{"formula": "AgCu3O2", "sg": "R-3m", "case": "Cl on O's site, in the growth that favours it most", "xc": "r²SCAN with HSE06 band edges", "remark": "further charges may be stable", "formation energy with Fermi level at valence band top (charge +1) [eV]": 0.68, "formation energy with Fermi level at valence band top (charge 0) [eV]": 1.75}
{"formula": "chalcopyrite BeSiAs2", "case": "P substituting for Si (PSi), growth conditions most conducive to defect formation", "xc": "r²SCAN with HSE06 band edges", "formation energy with Fermi level in mid gap [eV]": 1.05}